Calculated properties

RPBE//rev-vdW-DF2 predicts that MoI₄* + SiI₃* → MoI₃* + SiI₄* on tetragonal MoSi₂(112) (Si termination) (remark: close to its periodic image, so may depend on the cell's size; only an estimate, as no saddle converged) has an E_act vs. separately adsorbed reactants of 0.97 eV.
RPBE//rev-vdW-DF2 gives the elementary step cyclo[C(CH₂CH₃)(O)CCCHCH]* + O* -> cyclo[C(CH₂CH₃)(O)CCCCH]* + OH* on the Ru(101̄5) surface an E_act vs. separately adsorbed reactants of 1.84 eV.
optB88-vdW//rev-vdW-DF2 gives the conversion of adsorbed NH₃ and adsorbed chlorine into adsorbed NH₂ and adsorbed HCl on Rh(211) (remark: the same calculation in rev-vdW-DF2 missed its lab check; only an estimate, as no saddle converged; a reactant or product has no intact minimum) an E_act vs. separately adsorbed reactants of 1.84 eV.
optB88-vdW//rev-vdW-DF2 predicts that the reaction Ir(CH2CHCHCH2)(Cp)* + O* → Ir(Cp)* + CH2CHCHCH2O* on Ir(211) (remark: the same calculation in rev-vdW-DF2 missed its lab check; the barrier may be far too high, as the path may not begin at the reactant's lowest pose; only an estimate, as no saddle converged) has an E_act vs. separately adsorbed reactants of 2.02 eV.
r2SCAN+rVV10//rev-vdW-DF2 gives the reaction Ni(CH2CHCH2)(Cp)* + H* → Ni(CH2CHCH2)* + CpH* on Ni(111) (remark: the same calculation in rev-vdW-DF2 missed its lab check; the path may rise further; a lower path, on which other bonds change too, may exist; only an estimate, as no saddle converged) an E_act vs. separately adsorbed reactants of 0.56 eV.
optB88-vdW//rev-vdW-DF2 gives the bimolecular surface step from Al(CH₃CH(CH₂)CH₃)3* + TiI₄* to Al(CH₃CH(CH₂)CH₃)3I* + TiI₃* on Al₃Ti(110) terminated by Al atoms (remark: the same calculation in rev-vdW-DF2 missed its lab check) an E_act vs. separately adsorbed reactants of 0.09 eV.
r2SCAN+rVV10//rev-vdW-DF2 gives the MoF₆ + SiCl₃ → MoF₅ + SiCl₃F reaction with all species adsorbed on Si-terminated Mo₃Si(110) (remark: the same calculation in rev-vdW-DF2 missed its lab check; the saddle is only one stage's, and another may be higher; DFT didn't follow the whole path) an E_act vs. separately adsorbed reactants of 0.98 eV.
optB88-vdW//rev-vdW-DF2 gives the reaction Sc(Me-amd)2* + H* → Sc(Me-amd)* + HMe-amd* on Al/Sc-terminated Al3Sc(111) (HMe-amd: N,N'-dimethylacetamidine, Me-amd: N,N'-dimethylacetamidinate) (remark: the same calculation in rev-vdW-DF2 missed its lab check) an E_act vs. separately adsorbed reactants of 2.21 eV.
optB88-vdW//rev-vdW-DF2 gives the surface reaction RhCl(CO)₂(ads) + H(ads) → Rh(CO)₂(ads) + HCl(ads) on Al/Rh-terminated RhAl(110) (remark: the same calculation in rev-vdW-DF2 missed its lab check; only an estimate, as no saddle converged) an E_act vs. separately adsorbed reactants of 1.63 eV.
optB88-vdW//rev-vdW-DF2 gives the reaction Ni(CH2CHCH2)(Cp)* + H* → Ni(CH2CHCH2)* + CpH* on Si-terminated NiSi2(111) (remark: the same calculation in rev-vdW-DF2 missed its lab check; the path may rise further; only an estimate, as no saddle converged) an E_act vs. separately adsorbed reactants of 0.95 eV.
rev-vdW-DF2 gives the reaction Co(iPr-amd)* + H* → Co* + HiPr-amd* on Si-terminated CoSi2(111) (HiPr-amd: N,N'-diisopropylacetamidine, iPr-amd: N,N'-diisopropylacetamidinate) (remark: this method missed its lab check; the saddle is only one stage's, and another may be higher; DFT didn't follow the whole path) an E_act vs. separately adsorbed reactants of 0.98 eV.
rev-vdW-DF2 predicts that the reaction Ni(acac)* + H* → Ni* + Hacac* on Ni/Si-terminated NiSi(111) (Hacac: acetylacetone (enol), acac: acetylacetonate) (remark: this method missed its lab check; the barrier may be far too high, as the path may not begin at the reactant's lowest pose) has an E_act vs. separately adsorbed reactants of 1.63 eV.
r2SCAN+rVV10//rev-vdW-DF2 predicts that the reaction CH3CCHC(CH2)O* + O* → CH2CCHC(CH2)O* + OH* on Mo(110) (remark: the same calculation in rev-vdW-DF2 missed its lab check) has an E_act vs. separately adsorbed reactants of 1.57 eV.
r2SCAN+rVV10//rev-vdW-DF2 predicts that NbF₂* + H* → NbF* + HF* on Si-terminated NbSi₂(101̄2) (remark: the same calculation in rev-vdW-DF2 missed its lab check; the surface itself rearranges; the saddle is only one stage's, and another may be higher; DFT didn't follow the whole path; the saddle is mainly another motion than the bond's breaking) has an E_act vs. separately adsorbed reactants of 1.61 eV.
RPBE//rev-vdW-DF2 predicts that Al(N(CH₃)₂)3* + CuCl* → Al(N(CH₃)₂)3Cl* + Cu* on the Al-terminated θ-CuAl₂(001) surface (remark: the surface itself rearranges) has an E_act vs. separately adsorbed reactants of 0.99 eV.
rev-vdW-DF2 predicts that Al(C₂H₅)* + H* → Al* + C₂H₆* on the Al-terminated RuAl(100) surface (remark: this method missed its lab check; a lower minimum lies just before the saddle) has an E_act vs. separately adsorbed reactants of 1.35 eV.
RPBE//rev-vdW-DF2 predicts that the conversion of adsorbed CH₃CC and adsorbed oxygen into adsorbed CH₂CC and adsorbed OH on Cu(111) has an E_act vs. separately adsorbed reactants of 0.64 eV.
rev-vdW-DF2 gives the reaction SiH4* + Cl* → SiH3* + HCl* on Co/Si-terminated CoSi(100) precovered with 8.5 Cl per nm² (1.17 nm² cell) (remark: this method missed its lab check on clean surfaces' barriers; the surface itself rearranges; the layer rearranges into a higher form than its reference, and a lower one may exist; the barrier may be too high, as the path starts above the reactants' lowest state) an E_act vs. separately adsorbed reactants of 1.94 eV.
r2SCAN+rVV10//rev-vdW-DF2 predicts that the reaction Si2H6* + I* → SiH3SiH2* + HI* on Si-terminated HfSi(210) (axes b < c < a) (remark: the same calculation in rev-vdW-DF2 missed its lab check) has an E_act vs. separately adsorbed reactants of 1.56 eV.